Crystal	Symmetry	System	Theory	Remark	Result
W at the Σ13 (31$\bar{4}$0) symmetric tilt grain boundary about [0001] in hcp Ru	-	solute coverage of one atom per 0.83 nm²	r2SCAN	only its sign was checked against measurements; the host has moments that may be an artifact	Rice-Wang embrittlement energy per solute atom, signed negative for embrittlers and positive for cohesion enhancers, solute at its lowest-energy site on either fracture surface 0.00 eV; ΔW$_{sep}$ (solute at its lowest-energy fracture-surface site) 0.00 J/m2
amorphous 1:1:4 indium-gallium-zinc oxide	-	O atom (neighbours Zn at 1.95 Å (which has 4 O), Zn at 1.96 Å (5 O), In at 2.13 Å (5 O); 2.34 Å from the defect) at interstitial H (charge -1; as H on metal; nearest metals Zn at 1.7 Å, Zn at 1.8 Å, Zn at 2.2 Å, Zn at 2.7 Å and Zn at 2.9 Å)	HSE06 ΔSCF on r²SCAN geometries	not checked against measurements; a learned potential made the glass; usually not the lowest form at this charge; without the cell's charged background, about 0.2 eV higher per unit of positive charge	E$_{B}$(O 1s) − ⟨E$_{B}$(O 1s, defect-free film)⟩ -0.97 eV
wet-etch step in which aqueous H$_{2}$O$_{2}$ breaks the Si-O bond of the SiO$_{2}$ cluster model Si(OH)$_{2}$F-OSiH$_{3}$ while keeping its own O-O bond	-	3 additional explicit H₂O, etchant at 1 mol L⁻¹, associative reaction path	LC-ωPBE-D3(BJ)/SMD//B3LYP-D4	this method missed its lab check; in ωB97M-V/SMD it lies below a neighboring minimum, so is no barrier from that side	Gibbs free energy difference ΔG at 25 °C of transition state 1 (Si-O formation accompanied by H transfer) with respect to the sum of the isolated reactants 47.8 kJ/mol
zinc-blende AlAs	F-43m	Sn on As's site, charge -1	PBEsol (partly with r²SCAN force constants) + T-matrix	not checked against measurements; the defect's scattering is probably a little low; a weak resonance can come from the cell's size	phonon frequency at the scattering resonance 1.9 THz
thermal IrAl ALD (substrate: Al/Ir-terminated IrAl(110), first pulse: Ir(CH$_{2}$CHCH$_{2}$)$_{3}$, second pulse: Al(CH$_{3}$CH(CH$_{2}$)CH$_{3}$)3)	-	doses: 10 Pa for 2 s then 100 Pa for 10 s, with 5 s purges	a mean-field microkinetic model on r²SCAN+rVV10//rev-vdW-DF2 (worse than guessing on published processes)	this model missed its lab check; the model has no sink for the precursor's carbon, so any that stays limits growth; the cycles deposit an excess of the co-reactant's metal, with solid C favoured; the co-reactant alone keeps depositing its own metal	net Al deposition per ALD cycle at 400 °C 2.4 atoms/nm²; net Ir deposition per ALD cycle at 400 °C 0.0072 atoms/nm²
CHCH$_{2}$OH/Ir(111) adsorption system	-	-	optB88-vdW//rev-vdW-DF2	the same calculation in rev-vdW-DF2 missed its lab check	reaction energy to form it from the gases CH$_{4}$, H$_{2}$O and H$_{2}$ 1.56 eV
amorphous In-Ga-Zn oxide (In:Ga:Zn = 2:1:2)	-	Zn atom (bonded to 4 O; 3.61 Å from the defect) at interstitial H (charge -1; as H on metal; nearest metals In at 1.8 Å, In at 2.0 Å, In at 3.0 Å, Ga at 3.0 Å and Zn at 3.2 Å)	r2SCAN	such values missed their lab check; a learned potential made the glass; usually not the lowest form at this charge	C_Q(⁶⁷Zn) -14.3 MHz; quadrupole asymmetry parameter η 0.22
reaction AsCl$_{2}$(SH)(g) + e⁻ → AsCl$_{2}$⁺(g) + SH(g) + 2e⁻	-	-	CCSD(T)//ωB97X-D3(BJ)	not checked against measurements	thermodynamic threshold energy at 0 K 11.08 eV